r²SCAN run on orthorhombic IrSbTe (Pca2_1) finished: E_f = -0.5 eV atom⁻¹
MACE-MPA-0 (machine-learned potential) run on LaYSbC2 (I4mm) finished: E_f = 0.3 eV atom⁻¹
r²SCAN run on monoclinic Cu-Pd-Ag compound CuPdAg4 (C2/m) finished: E_f = 0.0 eV atom⁻¹
vdW-DF-C09 run on Lu3CuO6 (P-1) (remark: doubtful: it includes the strain energy of another functional's geometry) finished: E_f = -3.0 eV atom⁻¹
PET-OMat-S (machine-learned potential) run on tetragonal MgCN2 (I-4m2) finished: E_f = -0.6 eV atom⁻¹ [experiment: MgCN2 (R-3m): formation enthalpy -60.3 kcal/mol (298 K)]
MACE-MPA-0 (machine-learned potential) run on hexagonal Ca3IrAl3Si2 (calcium iridium aluminum silicide) (P-62m) finished: E_f = -0.6 eV atom⁻¹
LDA run on Ag4TiTe3S (Cm) (remark: doubtful: it includes the strain energy of another functional's geometry) finished: E_f = -0.2 eV atom⁻¹
LDA run on tetragonal Tl2TeS4 (I4/m) (remark: doubtful: it includes the strain energy of another functional's geometry) finished: E_f = -0.1 eV atom⁻¹
HSE06 run on ZrTiZnGa (I-4m2) finished: E_f = -0.4 eV atom⁻¹
optB88-vdW run on orthorhombic ordered Mg0.8Zn0.2S0.4Se0.6 (Imm2) (remark: doubtful: it includes the strain energy of another functional's geometry) finished: E_f = -1.3 eV atom⁻¹
PBEsol run on orthorhombic Ba3GeO (Imma) finished: E_f = -1.4 eV atom⁻¹
LDA run on rhombohedral MgY2SiO6 (R-3) finished: E_f = -3.6 eV atom⁻¹
PBEsol run on Ba2CN2BrCl (Cm) finished: E_f = -1.6 eV atom⁻¹
AM05 run on trigonal Ca-Mg-Au-In compound CaMgAu2In2 (P-3m1) (remark: doubtful: it includes the strain energy of another functional's geometry) finished: E_f = -0.5 eV atom⁻¹
r²SCAN+SOC run on trigonal HfZr3CN3 (P3m1) finished: E_f = -1.6 eV atom⁻¹
HSE06 run on Li2AuCl (Fm-3m) finished: E_f = -0.8 eV atom⁻¹
MACE-MPA-0 (machine-learned potential) run on rhombohedral Au-Sn compound AuSn2 (R-3m) (remark: doubtful: it relaxed to a cell whose proportions differ from the given one's by over 8%) finished: E_f = -0.1 eV atom⁻¹ [experiment: AuSn2 (ε, Pbca): formation enthalpy -42.43 kJ/mol, or -0.1466 eV/atom (273 K)]
MACE-MPA-0 (machine-learned potential) run on Ru2IrNi (Pmm2) finished: E_f = 0.1 eV atom⁻¹
r²SCAN run on BaCa2SrTaNbO9 (P3m1) finished: E_f = -3.1 eV atom⁻¹
PET-OMat-S (machine-learned potential) run on Sr2Mg2Pd2SnGe3 (C2) finished: E_f = -0.6 eV atom⁻¹
BLYP+D3(BJ) run on monoclinic ordered Al0.5Ga0.5Se0.5S0.5 (Pm) finished: E_f = -0.9 eV atom⁻¹
LAK run on monoclinic AgInSe2O8 (C2/m) (remark: doubtful: it includes the strain energy of another functional's geometry) finished: E_f = -1.0 eV atom⁻¹
rVV10 run on Hf3Se4Te2 (P-3m1) finished: E_f = -1.1 eV atom⁻¹
PET-OMat-S (machine-learned potential) run on tetragonal Ta-Rh-Cu compound Ta2RhCu (P4/mmm) finished: E_f = -0.1 eV atom⁻¹
BEEF-vdW run on BaZnGe (P63/mmc) finished: E_f = -0.5 eV atom⁻¹
PBEsol run on rhombohedral Be2Zn5S4Se3 (R3m) finished: E_f = -0.8 eV atom⁻¹
BEEF-vdW run on monoclinic Ag2ZnSnSe3S (Cm) finished: E_f = -0.4 eV atom⁻¹
r²SCAN run on cubic SrGeF6 (Fm-3m) finished: E_f = -3.3 eV atom⁻¹
SCAN+rVV10 run on orthorhombic BaLa2O4 (barium lanthanum oxide) (Cmcm) (remark: doubtful: it includes the strain energy of another functional's geometry) finished: E_f = -3.5 eV atom⁻¹
PET-OMat-S (machine-learned potential) run on trigonal ordered Mg0.5Hg0.5MoN2 (P-3m1) finished: E_f = -0.4 eV atom⁻¹
r²SCAN-L run on tetragonal Ta-Ni-Cu compound TaNiCu2 (P4mm) finished: E_f = 0.0 eV atom⁻¹
r²SCAN+rVV10 run on KNaCu2Te2 (P-3m1) (remark: doubtful: it includes the strain energy of another functional's geometry) finished: E_f = -0.6 eV atom⁻¹